Compound; Case; Method; Remark; Bader charge of the attacked Si [e]; Bader charge of the leaving O [e]; Bader charge of the molecule's Br [e]; Bader charge of the transferred H [e]
OSG network (SiCOH) of composition Si30C10O55H30 with a third as many CH3 groups as silicon atoms; reaction Si-O + HBr → Si-Br + H-O of one molecule with one Si-O bond, transition state for one representative 1.63 Å bond, attacked Si coordinated to 3 O and 1 C, leaving O coordinated to 2 Si at 144° to that bond; r2SCAN+rVV10; "the glass is a bond-switching model; the attacked bond doesn't fully break; a higher saddle may lie on the way"; 3.03; -1.53; -0.71; 0.67